crystal	symmetry	case	method	σ_abs at the first Al K-edge XAS peak (FCH) [Mb]
Ti4Cr2AlSn	P-4m2	element: Al, hole: whole	r2SCAN, with a whole hole	0.283